Simulation summary

Ti<sub>2</sub>VPtN [P4/mmm, No. 123], -1.5% biaxial strain in the (110) plane / LDA (VWN) / N(E) within ~0.2 eV of E<sub>F</sub>: 0.689 states/eV per atom
CaRhFeAsP [Imm2, No. 44], +1.5% shear strain between [010] and [001] / LDA (remark: doubtful: it relaxed to a cell whose proportions differ from the given one's by over 8%) / N(E) within ~0.2 eV of E<sub>F</sub>: 0.474 states/eV per atom / energy difference ΔE with respect to the unstrained lattice: 0.715 meV atom⁻¹ / σ<sub>shear</sub>: 1.003 GPa
Ba2CaTaO6 [C2/m], +1% biaxial strain in the (001) plane / MS2 / N(E) within ~0.2 eV of E<sub>F</sub>: 0.899 states/eV per atom
ZrNbCoSi2 [I-4m2] / rSCAN / N(E) within ~0.2 eV of E<sub>F</sub>: 0.540 states/eV per atom / near-E<sub>F</sub> spin polarization: 3.43 % / maximum spin magnetic moment on a single atom: 1.538 μ_B
L12 AuCu<sub>3</sub> [Pm-3m, No. 221] / vdW-DF3-opt2 / N(E) within ~0.2 eV of E<sub>F</sub>: 0.300 states/eV per atom / Fermi-surface average of v<sub>F</sub>: 8.562 10⁵ m/s
Ag<sub>6</sub>ZnGa [P-6m2, No. 187], at 9 GPa / PBEsol+SOC (remark: doubtful: the k-mesh, or the interpolation on it, may be too coarse) / N(E) within ~0.2 eV of E<sub>F</sub>: 0.273 states/eV per atom
NbZrInAl [P4mm, No. 99] / r2SCAN+SOC / N(E) within ~0.2 eV of E<sub>F</sub>: 0.472 states/eV per atom
Ta<sub>5</sub>CN<sub>4</sub> [R-3m, No. 166], at 6 GPa / GGA-PBEsol / N(E) within ~0.2 eV of E<sub>F</sub>: 0.368 states/eV per atom
Ni<sub>2</sub>AuAl<sub>4</sub> [R-3m, No. 166] / r²SCAN / N(E) within ~0.2 eV of E<sub>F</sub>: 0.420 states/eV per atom
Sc<sub>2</sub>Sb<sub>2</sub>Se<sub>3</sub>Te<sub>3</sub> [Imm2, No. 44] / HSE (remark: doubtful) / N(E) within ~0.2 eV of E<sub>F</sub>: 0.363 states/eV per atom
Mg2LaAs2 [P-3m1], +3% biaxial strain in the (0001) plane / mBEEF / N(E) within ~0.2 eV of E<sub>F</sub>: 0.445 states/eV per atom / direction-averaged in-plane stress σ<sub>ip</sub> (positive for tension): 3.226 GPa
AgIn5 [Cmmm], +0.8% biaxial strain in the (100) plane / vdW-DF-cx / N(E) within ~0.2 eV of E<sub>F</sub>: 0.436 states/eV per atom